First-principles data

formula & case & theory & remark & result \\
\hline
Al₃O₃N (amorphous) & one Kr atom, at one cell's bottleneck, in a ring of 5 Al, 2 N and 3 O atoms, centred 1.84 Å from the nearest atom of the undisturbed glass, closest contact Kr to N 2.47 Å & r2SCAN+rVV10 & not checked against measurements; a learned potential made the glass; bonds of the glass change; a lower path may be missing & permeation energy barrier ΔE_perm (top of the easiest pathway through the glass, with the free gas as zero) 6.92 eV; overall diffusion barrier along the optimal minimum-energy path (MEP) through the glass, referenced to the lowest-energy site 3.63 eV; ZPE correction to the permeation barrier 0.03 eV \\
(001) silicon with HfO₂ over an interlayer of SiO₂ & added O atom (bonded to 2 Si at 1.58 to 1.63 Å with an angle of 151°; 3.1 Å into the amorphous SiO2 from the SiO2/HfO2 interface nearest the channel's upper face) at interstitial O (charge -2; 3.1 Å into the amorphous SiO2 from the SiO2/HfO2 interface nearest the channel's upper face) in a stack & HSE06 ΔSCF & atoms' shifts narrowly missed their lab check; one small model of the interface; includes a wider rearrangement of the stack; atoms move off their sites & shift in the oxygen 1s binding energy from its average in the interior of the amorphous SiO₂ on the channel's upper face in the structure without the defect -0.44 eV \\
GaAs (gallium arsenide) & Rh(Ga), total magnetization (μB): 0 for q = +2, 1 for q = +1 & DFT-HSE06 & one charge would lose its carrier to a band; from an extrapolated curve; such barriers missed their lab check, and real ones can be far lower & classical barrier to electron trapping by the defect in charge state +2, from configuration-coordinate curves 2.04 eV \\
ZrO₂ + 12.5 at.% Gd (cation basis), orthorhombic Pbca, antipolar, with 3.12% of O sites empty to balance the dopant charge & Zr₂₈Gd₄O₆₂ SQS supercell, one configuration, matched to the polar phase's (001) plane at -2% biaxial strain, own lowest-energy orientation & DFT-PBEsol & not checked against measurements & energy relative to the monoclinic film -15.7 meV per formula unit \\